Computed values

According to DD-PBE0 on HSE06 geometries, a N monovacancy in wurtzite GaN (P6_3mc, No. 186) (charge +2, spin 1/2, about C3v symmetry, nucleus: Ga with 3 N at 1.88 Å, 3.58 Å from the atom with the most spin) (remark: this charge is never the stable one) has an e²qQ/h for ⁶⁹Ga of 92.6 MHz and a Voronoi atomic spin population ρ of 0.116 electrons.